Computed values

[SOGGA11] Ca10CuAg (I4/mmm), ε_biax = +2.4% in the (110) plane: mean atomic volume = 42.9 A^3/atom